Simulation summary

When Sc3SbSe6 [C2/m] is calculated with HSE06, the calculated band gap is 2.06 eV.

When Ca2TeBrCl [R3m] is calculated with HSE06+D3, the calculated band gap is 2.89 eV.